Q: What does HISS + one-dimensional multiphonon theory with HSE06 coupling give for the Se$_{O}$ defect in m-HfO$_{2}$ (O site, CN = 3 (Hf), d$_{avg}$ = 2.08 Å, M = 1 μB (q = +3), 0 μB (q = +2)) (remark: it has rearranged away from the named sites; one charge is never the lowest (negative U); the host also self-traps holes; other routes probably dominate; the repulsion is overstated; such values missed their lab check badly, and real capture can be far faster)?
A: The direct non-radiative multiphonon capture cross-section for holes at room temperature, defect initially in charge state +2 is 2.3e-23 cm².

Task: estimate the r2SCAN + one-dimensional multiphonon theory with HSE06 coupling result for the Ir$_{i}$ defect in β-Si$_{3}$N$_{4}$ (P6$_{3}$/m, no. 176) (net magnetization 0 μB (q = -1), 1 μB (q = -2)) (remark: one charge is never the lowest (negative U); other routes probably dominate; such values missed their lab check badly, and real capture can be far faster).
Answer: electron-capture cross section of the -1 charge state at room temperature, direct multiphonon process 9.2e-22 cm²